Calculated properties

When Cd5SSe6Zn2 (space group #160) ((10-10) plane strained biaxially by +1.5%) is calculated with PBE, the computed band gap is 0.68 eV.